Calculations on AgCuPS₄ (space group I4̄, no. 82) with r2SCAN yield a density of states N(E) averaged over approximately EF ± 0.2 eV of 0.642 states/eV per atom.
Calculations on EuZnIn (space group Imm2, no. 44) with r2SCAN yield a density of states N(E) averaged over approximately EF ± 0.2 eV of 1.027 states/eV per atom, a spin polarization P close to the Fermi level of 71.71 % and a maximum spin magnetic moment on a single atom of 6.953 Bohr magnetons.
With vdW-DF-cx, we obtain for Mn₆CAs₂ (space group P3̄1m, no. 162) (at 10 GPa) a density of states N(E) averaged over approximately EF ± 0.2 eV of 1.246 states/eV per atom and a maximum spin magnetic moment on a single atom of 0.000 Bohr magnetons.
Calculations on Nb₂AuC (space group P6₃/mmc, no. 194) (+3% biaxial strain in the (11-20) plane) with vdW-DF-cx yield a density of states N(E) averaged over approximately EF ± 0.2 eV of 0.545 states/eV per atom.
Calculations on SnSiN2 (space group P-6m2) with rev-vdW-DF2 yield a density of states N(E) averaged over approximately EF ± 0.2 eV of 0.540 states/eV per atom and an average band velocity magnitude at EF of 4.161 10⁵ m/s.
Calculations on B2 IrAl (space group Pm3̄m, no. 221) (+1.5% uniaxial strain along [001]) with LDA (remark: doubtful: the average over energy may be far from the value at the Fermi level itself, and can even change the other way) yield a density of states N(E) averaged over approximately EF ± 0.2 eV of 0.335 states/eV per atom.
With PBEsol, we obtain for ZrTiMoCo (space group P4mm, no. 99) a density of states N(E) averaged over approximately EF ± 0.2 eV of 0.944 states/eV per atom, an average band velocity magnitude at EF of 2.844 10⁵ m/s, a spin polarization P close to the Fermi level of -8.53 %, a maximum spin magnetic moment on a single atom of 0.449 Bohr magnetons, an E_MCA (positive: easy axis, negative: easy plane) of 0.007 meV per atom and a magnetocrystalline anisotropy energy per unit volume (positive values favor an easy axis) of 0.074 MJ/m³.
With HSE06, we obtain for NiMgAs (space group F4̄3m, no. 216) (on the lattice of NiZnAs) a density of states N(E) averaged over approximately EF ± 0.2 eV of 0.366 states/eV per atom and a maximum spin magnetic moment on a single atom of 0.000 Bohr magnetons.
Calculations on Fe₃RhPt₂ (space group P3m1, no. 156) (on the lattice of Ru3RhPt2) with rMS-RPBEl yield a density of states N(E) averaged over approximately EF ± 0.2 eV of 1.145 states/eV per atom, a spin polarization P close to the Fermi level of -25.73 % and a maximum spin magnetic moment on a single atom of 3.008 Bohr magnetons.
With HSEsol, we obtain for CrV₃P₄ (space group Pm, no. 6) (-1% biaxial strain in the (001) plane) (remark: doubtful: the average over energy may be far from the value at the Fermi level itself, and can even change the other way) a density of states N(E) averaged over approximately EF ± 0.2 eV of 0.357 states/eV per atom.
With PBEsol+SOC, we obtain for TiPt₄Cu (space group F4̄3m, no. 216) a density of states N(E) averaged over approximately EF ± 0.2 eV of 0.595 states/eV per atom.
Calculations on Mg4Pd3In (space group P4/mmm) (+2.4% uniaxial strain along [001]) with rSCAN yield a density of states N(E) averaged over approximately EF ± 0.2 eV of 0.311 states/eV per atom.